hexagonal close-packed titanium; DFT (PBE); resistivity times mean free path, ρλ (in the basal plane) 12.78 10⁻¹⁶ Ω m²; resistivity times mean free path, ρλ (along c) 10.11 10⁻¹⁶ Ω m²
cadmium(II) sulfide (#194); HSEsol; calculated smallest direct gap 1.662 eV; vs experimental value: CdS (wurtzite, P63mc): band gap = 2.5 eV
YGaN<sub>2</sub> (#156), biaxial ε<sub>∥</sub> = -2%, (0001) plane; DFT (PBEsol); calculated band gap 1.02 eV
orthorhombic iron diselenide, biaxial ε<sub>∥</sub> = +1.2%, (100) plane; DFT (PBEsol); lattice constant a 4.690 Å; lattice constant b 5.763 Å; lattice constant c 3.591 Å; density 7.315 g/cm³; mean distance to the nearest neighbour 2.349 Å; shortest distance from Fe to its first shell of neighbours 2.349 Å; vs experimental value: FeSe2 (oP6, Pnnm): a = 4.8 Å (on the paper's own axes); unstrained FeSe2 (Pnnm): density = 7.134 g/cm³ (300 K)